First-principles data

r2SCAN meta-GGA run on Cu₃Nb₂O₈ (space group P1̄, No. 2), Cu-site Ta (Ta_Cu) (site 1 of 2), 1/6 substitution (remark: not the ground state) finished: a-axis length = 5.661 angstrom, cell parameter along the b axis = 5.707 angstrom, length of lattice vector c = 5.784 angstrom, doped-site bond distance d_avg, averaged over the 4 nearest neighbours = 1.980 angstrom, relative change in mean atomic volume = 6.013 %
MACE-MPA-0 (machine-learned potential) run on La3PSe2 (space group Immm), neutral La vacancy (site 1 of 2), 30-atom cell, from the pure elements finished: ΔEf = 2.65 eV
optB88-vdW run on MnIr₃Al₂ (space group P3̄m1, No. 164) finished: magnetic moment = 0.67 Bohr magnetons per atom
r2SCAN meta-GGA run on Sc3PtGa2Al3 (space group P-62m), neutral Sc-on-Ga antisite, 27-atom cell, from the pure elements finished: ΔEf = 3.93 eV
MS-PBEl run on Ti₄InN₂S (space group P6̄m2, No. 187) finished: DOS within ~0.4 eV of EF = 0.480 states/eV per atom
DFT (PBEsol) run on Li₂TiTeO₆ (space group R3, No. 146) finished: mean atomic volume = 10.7 Å³ per atom
vdW-DF2 run on In₂TeSe (space group P2/m, No. 10) finished: mean atomic volume = 37.9 Å³ per atom
DFT (PBEsol) run on NiGeO₃(0001) slab (space group R3̄, No. 148), 18.2 Å slab finished: maximum site-projected spin moment = 1.572 μ_B
HSE06 hybrid DFT run on K₂SrSnBr₆ (space group R3, No. 146), neutral missing Br atom (v_Br) (site 1 of 2), 30 atoms per supercell finished: average outward displacement of the defect's nearest neighbors = -0.001 angstrom, max. displacement of host atoms = 0.428 angstrom
HISS run on Sr₃Ir₄Sn₄ (space group I4̄2m, No. 121), neutral missing Sr atom (v_Sr), 33 atoms per supercell finished: DOS within ~0.4 eV of EF = 0.421 states/eV per atom
HISS run on YIr₄Ge₆(001) slab (space group I4̄2m, No. 121), 8.9 Å slab (remark: doubtful) finished: E_vac − EF = 5.00 eV
MS-PBEl run on Ga5As3Sb2 (space group I-4m2), (100) surface, 6.2 Å film finished: VBM depth below vacuum = 4.66 eV
DFT-LDA run on Co₂Hf₃Ge₄(010) slab (space group C2/m, No. 12), 6.0 Å slab finished: E_vac − EF = 4.46 eV
sX-LDA run on FrSeO2F (space group P21/m), (010) surface, 13.2 Å film finished: electron affinity (EA) = 2.75 eV
r2SCAN meta-GGA run on Ba₂CaB₂Se₅S (space group P1, No. 1) finished: E_f = -1.41 eV per atom
PET-OMAD-S (machine-learned potential) run on In₃Al₃As₄Sb₂ (space group C222, No. 21), neutral missing In atom (v_In) (next to 2 As and 2 Sb), 24-atom simulation cell, with respect to the elemental phases finished: ΔEf = 2.63 eV